DFT results

r²SCAN+rVV10 predicts that a surface Ge atom (bonded to Si and 2 Ge, and to O of the adsorbate; 3.3 Å below the adsorbate-free surface's top heavy atom) beside reacted O2 (split into O (on Si) and O (on Ge and Si)) on bare Si0.5Ge0.5(100), with buckled dimers (p(2×2)) (coverage 0.82 per nm²) (remark: one random arrangement of the alloy; other products may be lower) has a bond length Ge-Si of 2.37 Å, a shortest bond length Ge-Ge of 2.45 Å, a longest bond length Ge-Ge of 2.47 Å and a bond length Ge-O (to the adsorbate) of 1.91 Å.
LAK on r²SCAN geometries gives an H atom (neighbours Ga at 1.70 Å (which has 3 O), Zn at 1.79 Å (3 O), In at 2.41 Å (5 O); nearest O at 2.76 and 2.84 Å) at an O vacancy holding one H (charge +1; as H on metal; the missing O was bonded to 1 In, 1 Ga and 1 Zn; nearest metals Ga at 1.9 Å, Zn at 1.9 Å, In at 2.2 Å, Ga at 3.5 Å and Ga at 3.5 Å) in amorphous InGaZnO4 (cooled at 3 K/ps) (remark: such values missed their lab check, which had only other elements; a learned potential made the glass) a quadrupole coupling C_Q of ²H of 0.058 MHz and a field-gradient asymmetry η of 0.59.
r2SCAN meta-GGA predicts that an H atom (neighbours Ga at 1.78 Å (which has 4 O), In at 1.84 Å (5 O); nearest O at 2.47 and 2.48 Å) at an O vacancy with one H 4.2 Å away (charge -1; as H on metal; the missing O was bonded to 1 In and 2 Ga; the metals nearest to the vacant site are Zn at 1.7 Å, In at 1.8 Å, In at 2.3 Å, In at 2.4 Å and Ga at 3.5 Å) in a-In–Ga–Zn–O with cation ratio In:Ga:Zn = 4:1:1 (remark: such values missed their lab check, which had only other elements; a learned potential made the glass; metals trap two of the electrons, and in HSE06 such forms are almost never as stable as charge +1) has a quadrupole coupling C_Q of ²H of 0.071 MHz and a field-gradient asymmetry η of 0.16.
r²SCAN+rVV10 + transition-state theory with a kT/h prefactor predicts that a near-interface Ga dangling bond backed by three As, Al2O3 on In0.5Ga0.5As(110) (1.2 Å into the In0.5Ga0.5As from interface 1, the upper (110) face of In0.5Ga0.5As against Al2O3, total charge 0, reaction: Ga-H + H2O → Ga-OH + H2) (remark: one path at one site in one model; the products have a lower arrangement; not checked against measurements) has a log10 of the zero-point-corrected reverse rate per second (at 125 °C) of 2.1 and a log10 of the zero-point-corrected reverse rate per second (at 400 °C) of 6.7.
RPBE//r²SCAN+rVV10 gives the etch step (*Ge)SiF3 + HF(g) → *GeH + SiF4(g) (HF breaking the last Si-Ge back bond) on H-terminated Ge(111) (one H per surface Ge atom) (1.25 nm² supercell) (remark: r2SCAN+rVV10 missed its lab check on barriers) an activation barrier (from the adsorbed state) of 1.54 eV, a transition-state energy (relative to the separated reactants) of 1.57 eV and a reverse barrier (from the adsorbed products) of 2.58 eV.
HSE06 hybrid DFT predicts that a substitutional Mg impurity at the Ga site complexed with a substitutional As impurity at the N site (Mg_{Ga}–As_{N}) in hexagonal gallium nitride (lowest-energy configuration for each charge state) (remark: the pair may not be bound; not checked against measurements) has a transition level above valence band (0/-1) of 1.32 eV, a pressure coefficient of the transition level's height above the valence band (0/-1) of 4 meV/GPa and a pressure coefficient of the transition level's depth below the conduction band (0/-1) of 34 meV/GPa.
LDA on r²SCAN+rVV10 geometries gives a vacuum-separated Hf0.5Zr0.5O2 (101) slab containing 6 cation planes and constructed from the tetragonal structure (space group P42/nmc) (indexed on a 3.6 × 3.6 × 5.2 Å cell, Hf and Zr in alternate planes, bare, 1 Ba for Hf and 1 O vacancy per 45 Å² cell, dopants in the second cation layer) (remark: not checked against measurements; the doped film is only metastable) a solution energy (taking up rock-salt BaO and giving off monoclinic HfO2) of -0.070 eV per Ba and a change on doping in the vacuum-level step (face near the dopants minus far face) of -0.61 eV.
rev-vdW-DF2 on r²SCAN+rVV10 geometries predicts that the reaction Si-O + H2 → Si-H + H-O of one molecule with one Si-O bond in ZrSiO4 with an amorphous structure (single site picked for low TS energy, d(Si–O) = 1.61 Å, attacked Si coordination 4 O, leaving O coordination 1 Si + 1 Zr, ∠Si–O–Zr = 126°) (remark: the same calculation in r2SCAN+rVV10 missed its lab check on reaction energies; a learned potential made the glass; the search is unsure in glasses with a metal; the attacked bond doesn't fully break) has a reaction energy (from the free gas and the empty glass, negative if favourable) of 0.87 eV.
r²SCAN+rVV10 gives the reaction SiH3(NiPr2) → SiH3* + NiPr2* (dissociative adsorption) on bare monoclinic HfO2(-111) (1.31 nm² surface cell) a highest occupied level of the slab (before the step, relative to vacuum) of -6.86 eV, a lowest unoccupied level of the slab (before the step, relative to vacuum) of -2.34 eV and a change in the cell's outward dipole (at the transition state, from the surface before the step) of 0.11 e Å.
rev-vdW-DF2 on r²SCAN+rVV10 geometries predicts that the reaction Si-C + CH3OH → Si-OCH3 + H-C of one molecule with one Si-C bond in hydrogenated amorphous silicon carbide (a-SiC:H, 42 at.% H, Si40C44H60 cell) (at one 1.88 Å bond picked as typical, with the attacked Si bonded to 3 C and 1 Si, and the leaving C to 2 H and 2 Si at angles of 101°, 113° and 116° to the bond) (remark: not checked against measurements; the glass is a bond-switching model) has an energy of the molecule beside the bond before it reacts (relative to the free gas and the empty glass) of 0.08 eV.
optB88-vdW//rev-vdW-DF2 gives the reaction Cu(Me-amd)* → Cu* + Me-amd* on Al-terminated θ-CuAl2(001) precovered with 21.9 Cu per nm² (1.46 nm² cell, Me-amd: N,N'-dimethylacetamidinate) (remark: the same calculation in rev-vdW-DF2 missed its lab check on clean surfaces' barriers; the layer has a lower arrangement that the search missed; the barrier may be too high, as the path starts above the reactants' lowest state; the surface itself rearranges; counts from the reactant's rearranged layer; the top may be too high, as its layer is in a higher form than the reactant's; the layer is metastable) an energy of the transition state relative to the gas-phase reactant of -3.73 eV.
DFT (PBEsol) gives polar orthorhombic ZrO2 (space group Pca2_1) with 6.25% of the cations replaced by Ge and 6.25% by Ti (no applied stress, one quasirandom Zr28Ge2Ti2O64 supercell, single-domain homogeneous reversal by way of the T phase (P4_2/nmc)) (remark: not checked against measurements; the polar phase is strongly distorted) a switching barrier of 21.7 meV per formula unit, an energy of the reversed state relative to the start, with the dopants left in place of 9.3 meV per formula unit and a spontaneous polarization (half the charge switched along c) of 42.7 μC/cm².
HSE06 hybrid DFT predicts that a substitutional Ti impurity at the Mg site complexed with a substitutional Li impurity at the Mg site (Ti_{Mg}–Li_{Mg}) in magnesium oxide (space group Fm-3m, No. 225) (charge 0, spin 1/2, about Cs symmetry, nucleus: O with 1 Ti at 1.97 Å, 4 Mg at 2.08 to 2.18 Å and 1 Li at 2.24 Å, 1.97 Å from the atom with the most spin) has a principal ¹⁷O hyperfine value (smallest in size) of 2.12 MHz, a principal ¹⁷O hyperfine value (middle in size) of 3.25 MHz, a principal ¹⁷O hyperfine value (largest in size) of 3.57 MHz and a core-polarization part of the isotropic ¹⁷O hyperfine coupling of -2.08 MHz.
TASK gives an H interstitial defect near the Al2SiO5–GaN(0001) interface (1.8 Å inside the amorphous Al2SiO5 from interface 1, where it meets the Ga face (0001) of GaN, charge +1 geometry bonded to 1 O, charge -1 geometry bonded to 1 Si) (remark: one site in one model; includes a wider rearrangement of the stack; not converged with the cell's size; its depth differs with its charge; the same calculation in HSE06 missed its lab check) a transition level above valence band of GaN (+1/-1) of 2.54 eV.
transition-state theory on rev-vdW-DF2//r²SCAN+rVV10 gives the reaction Zn-O-H* + GaMe3 → Zn-O-GaMe2* + CH4 (next cycle's ligand exchange; following O-H* + ZnMe2 → O-ZnMe* + CH4 and then O-ZnMe* + H2O → O-Zn(OH)* + CH4; the grafted Zn is bonded to one O and one OH of the surface) on α-cristobalite SiO2(101) with 4.9 single silanols per nm² (1.63 nm² cell) (remark: r2SCAN+rVV10 missed its lab check on barriers; a higher saddle may lie on the way; a lower path may exist) a log10 of the rate constant of crossing the barrier in s⁻¹ (from the adsorbed state, 300 °C) of 5.0 and a log10 of the rate constant of crossing the barrier in s⁻¹ (from the adsorbed state, 400 °C) of 6.1.
DFT (PBEsol) predicts that polar orthorhombic (Pca21) HfO2 with Sc on 3.12% of the cation sites and H on 1.56% of the anion sites (0 GPa, one Hf31ScO63H quasirandom supercell, spatially uniform +P to −P switching, cross-plane oxygen motion through Pbcm) (remark: the same calculation in r2SCAN+rVV10 missed its lab check; real films switch at far lower fields) has an intrinsic coercive field from the path's steepest slope (forward) of 17.5 MV/cm and an intrinsic coercive field from the path's steepest slope (backward) of 17.5 MV/cm.
DFT-LDA predicts that monoclinic (P21/c) Hf0.5Zr0.5O2 with Eu on 6.25% of the cation sites and compensating vacancies on 1.56% of the O sites (stress-free, one quasi-random Hf15Zr15Eu2O63 cell) (remark: not checked against measurements) has an energy relative to the polar Pca21 phase of -27.0 meV per formula unit.
r²SCAN+rVV10 gives RuAl(110) slab, initially bare, with O surface coverage of 12.0 atoms per square nanometre (surface unit cell of 1.00 nm²) (remark: a rebuilt layer, which a real surface needn't reach; r2SCAN+rVV10's magnetism here may be an artefact) a mean Bader charge before the modification (surface Al bonded to 1 O of the added atoms) of 1.72 e and a mean Bader charge after the modification (surface Al bonded to 1 O of the added atoms) of 1.89 e.
r2SCAN meta-GGA gives a periodically ordered alloy containing 1 Mn_Mo per 16 Mo lattice sites in molybdenum (space group Im-3m, No. 229) (uncharged Mo15Mn ordered cell, symmetry Pm-3m) a mean lattice constant a (of the host's cell) of 3.144 Å and a magnetic moment of Mn of 3.22 μB.
DFT (PBEsol) gives the band of the antisymmetric N-H stretch of weakly hydrogen-bonded NH2 bonded to Si (one mode per cell) at the reacting site after the step N-H* + Ru(EtCp)(dmpd) → N-Ru(EtCp)* + Hdmpd (dmpd = 2,4-dimethylpentadienyl) on (0001) surface of β-Si3N4 bearing 6.0 NH2 and 6.0 NH per square nanometer (1.5 nm² supercell) (remark: not checked against measurements; the product may have lower forms; rough, from few k-points) an infrared intensity (per cell, summed over both in-plane directions) of 440 km/mol.
PW6B95-D3(BJ)//ωB97X-D3(BJ) predicts that the prereaction complex for gas-phase formation of Ru(C2H5)Cl2I(CO)2 from RuCl2(CO)2 and CH3CH2I by oxidative addition (OA) (spin-zero state) (remark: not checked against measurements) has an enthalpy at 298 K relative to the separated reactants of -95.8 kJ/mol.
ωB97M(2) with measured sublimation enthalpies and rev-vdW-DF2's formation energy of the solid gives the reaction Ni(tmeda)Cl2(g) + 3 Al(CH3)3(g) → NiAl(s) + 2 Al(CH3)2Cl(g) + tmeda(g) + 5 CH3(g) (tmeda: tetramethylethylenediamine) (remark: the same calculation in ωB97M-V missed its lab check) a reaction enthalpy at 298 K of 6.50 eV.
PBEsol on HSE06 geometries predicts that a substitutional Zn impurity at the Ga site complexed with a substitutional Al impurity at the Ga site (Zn_{Ga}–Al_{Ga}) in monoclinic gallium(III) oxide (charge +1, spin 1, on the Ga site with 4 O at a mean 1.84 Å and the Ga site with 6 O at a mean 2.00 Å, about C1 symmetry, nucleus: Al with 6 O at 1.87 to 1.99 Å, part of the defect, 1.97 Å from the atom with the most spin) (remark: the isotropic part lacks core polarization) has an isotropic ²⁷Al hyperfine coupling a of -7.15 MHz and an axial ²⁷Al hyperfine coupling b (A∥ = a + 2b) of 0.35 MHz.
DFT (PBEsol) gives the substitutionally P-doped Σ5 (310)[001] symmetric tilt GB in fcc Cu (one P per 0.20 nm² of grain boundary, 0 K tensile test along the boundary normal without Poisson contraction, 40-site bicrystal, smallest width 3.6 Å, boundary separation 12 Å, strain referenced to the pristine bicrystal length, tensile positive) (remark: not fully relaxed) a normal stress (at 21% strain) of 8.7 GPa.